DFT results

compound & space group & method & CIELAB lightness & redness (a*) & CIELAB yellow-blue coordinate b* & metric chroma C*$_{ab}$ \\
\hline
PrPtSb & P63mc & r2SCAN meta-GGA & 74 & 2 & 9 & 9 \\
Au3Ga2Bi & Pmmn & r2SCAN meta-GGA & 87 & 0.00 & 1 & 1 \\
InSc$_{2}$C MAX phase & - & r2SCAN meta-GGA & 75 & 0.00 & 9 & 9 \\
hexagonal Ru$_{6}$ScAs$_{4}$ & P-6m2, No. 187 & r2SCAN meta-GGA & 79 & -2 & 4 & 4 \\
tetragonal In$_{3}$AuPd$_{12}$ & P4/mmm, No. 123 & r2SCAN meta-GGA & 82 & -1 & 4 & 4 \\
cubic SnIrNb$_{6}$ & Pm-3, No. 200 & r2SCAN meta-GGA & 84 & -1 & 2 & 2 \\
monoclinic PtLa$_{4}$AsS$_{2}$ & P2/m, No. 10 & r2SCAN+rVV10 & 55 & -5 & -4 & 6 \\
orthorhombic SnIr$_{6}$Mg$_{5}$ & Cmmm, No. 65 & r2SCAN meta-GGA & 76 & -3 & 2 & 4 \\
orthorhombic La$_{4}$P$_{3}$Se & Cmmm, No. 65 & r2SCAN+rVV10 & 61 & -1 & 0.00 & 1 \\
monoclinic Zn$_{2}$IrLa$_{8}$ & C2/m, No. 12 & r2SCAN meta-GGA & 84 & -1 & 4 & 4 \\
orthorhombic Zn$_{2}$Tm & Imma, No. 74 & r2SCAN meta-GGA & 79 & 0.00 & 12 & 12 \\
orthorhombic RhFeV$_{6}$ & Cmmm, No. 65 & r2SCAN meta-GGA & 83 & 1 & 6 & 6 \\
MgMn2AlGe2 & P4mm & r2SCAN meta-GGA & 78 & -2 & 4 & 4 \\
rhombohedral AgMg$_{6}$La & R-3m, No. 166 & r2SCAN meta-GGA & 90 & -4 & 6 & 7 \\
orthorhombic BiSnBa$_{2}$Sb & Pmmn, No. 59 & r2SCAN+rVV10 & 73 & -1 & 0.00 & 1 \\
tetragonal Pd$_{7}$MgSb$_{2}$As$_{2}$ & I4/mmm, No. 139 & r2SCAN meta-GGA & 85 & -2 & 4 & 4 \\